Simulation summary

## rhombohedral InNa₃Cl₆ (space group R3̄, no. 148), Naᵢ×, simulation box of 30 atoms
DD-RSH-CAM results
theoretical largest gap near EF: 3.605 eV
theoretical E_LUMO − E_HOMO: 2.573 eV
net spin magnetic moment per cell: 1 μB
maximum spin magnetic moment on a single atom: 0.509 μB